First-principles data

orthorhombic FFeNiO2 in Pnma
functional: r2SCAN+rVV10
net magnetic moment μ: 0.6 μB/atom